[r2SCAN+rVV10] I4/mcm TiSb2(110) on I41/amd SrCu2O2(100): minimum distance across the interface d_min = 1.85 Å, interfacial dipole = 1.52 eV
[r2SCAN+rVV10 with dielectric-dependent hybrid r2SCAN band edges] cubic CdSe(100)/cubic InAs(100) heterojunction, coincidence cell 3 (remark: this method missed its lab check): conduction band offset Ec(CdSe) − Ec(InAs) = 0.72 eV
[r2SCAN+rVV10] film of Ti(0001) on rock salt-structured ScN(001): interfacial distance = 1.62 Å
[r2SCAN+rVV10] rhombohedral YOF(0001) on a bcc Nb(100) substrate (remark: an idealized interface; this method failed its lab check): reciprocal of the relaxed-ion interface capacitance per unit area = -0.4 m²/F, ΔEOT (relaxed ions) = -0.1 Å